Simulation summary

rev-vdW-DF2 run on atomic Si on the ferromagnetic Co(0001) surface, 2.1 Si atoms/nm², most stable site finished: z(Si) − z(top atoms of clean surface) = 1.69 Å, nearest-neighbor Si–Co distance = 2.25 Å, atoms-in-molecules (AIM) charge of silicon = 0.38 e, change in the slab's magnetic moment = -1.2 μB